Calculated properties

[DFT-LDA] SrCa2Ir (Cmcm): density of states within about 0.4 eV of the Fermi level = 0.506 states/eV per atom
[PBEsol+SOC] monoclinic ordered Zr0.5Ti0.5Te2 (P2/m): density of states within about 0.4 eV of the Fermi level = 0.498 states/eV per atom